First-principles data

Crystal	Space group	System	Theory	Remark	net magnetic moment μ [μB/atom]
orthorhombic VBr<sub>2</sub>I	Ama2, orthorhombic	spins up-down-up-down	rev-vdW-DF2	-	0.00
monoclinic MnF<sub>3</sub>	C2/c, monoclinic	spins parallel	vdW-DF-cx+U	doubtful: it relaxed to a cell whose proportions differ from the given one's by over 8%	1.00
TaRhNiZn	I-4m2	on the lattice of TaRhPtZn	DFT (PBEsol)	-	0.00
tetragonal CrO	P4<sub>2</sub>/mmc, tetragonal	-1.6% biaxial strain in the (001) plane	DFT (PBEsol)	-	0.00
CrSiO3	No. 51	using the ZnSiO3 cell parameters	vdW-DF-C09	-	0.80
rhombohedral BiNi<sub>2</sub>GaO<sub>6</sub>	R3, rhombohedral	-3.6% biaxial strain in the (11-20) plane	DFT (LDA)	-	0.20
trigonal Fe<sub>2</sub>Rh<sub>3</sub>Ge	P-3m1, trigonal	-	DFT (LDA)	-	1.21
tetragonal LaMnSiN	P4/nmm, tetragonal	-3.6% uniaxial strain along [001], other dimensions held	DFT (LDA)	-	0.26
trigonal K<sub>2</sub>BaMnV<sub>2</sub>O<sub>8</sub>	P-3m1, trigonal	+2% biaxial strain in the (11-20) plane, other dimensions held	HSE12	-	0.36
tetragonal Hf<sub>3</sub>VO<sub>8</sub>	P-4m2, tetragonal	-	SCAN	-	0.08
tetragonal Ir<sub>5</sub>CoAl<sub>4</sub>	P4/mmm, tetragonal	+1% biaxial strain in the (001) plane	SOGGA11	-	0.28
BaCr2O5	Pmmn	+3% uniaxial strain along [001]	AK13	-	0.00
tetragonal Nb<sub>2</sub>Co<sub>4</sub>AlGa	P4/mmm, tetragonal	P4/mmm order with 67% unlike pairs	DFT (PBEsol)	-	0.36
trigonal W<sub>2</sub>VSe<sub>4</sub>Te<sub>2</sub>	P3m1, trigonal	-	vdW-DF-C09	-	0.10
orthorhombic MnFe<sub>2</sub>Al<sub>3</sub>	Cmmm, orthorhombic	at 2 GPa	WC	-	0.52
tetragonal MnPt<sub>5</sub>Zn<sub>4</sub>	P4/mmm, tetragonal	-	hybrid DFT (HSE06)	-	0.47